Task: estimate the PBEsol+DMFT result for the niobium platinum silicide NbPtSi [Pnma].
Answer: largest paramagnetic-state d-shell local moment at long times 0.125 Bohr magnetons, largest equal-time local magnetic moment of any d shell 1.742 Bohr magnetons and quasiparticle mass enhancement 1/Z 1.099

Task: estimate the PBEsol+DMFT result for rock-salt TiN [Fm-3m].
Answer: largest paramagnetic-state d-shell local moment at long times 0.090 Bohr magnetons, largest equal-time local magnetic moment of any d shell 1.426 Bohr magnetons and quasiparticle mass enhancement 1/Z 1.186